Computed values

According to r²SCAN+rVV10, the (001) surface of rutile (P42/mnm) TiO2 (with water at a chemical potential of -1.0 eV from a free molecule's energy at 0 K, lowest termination found) (remark: this method missed its lab check) has a surface energy of 1.21 J/m².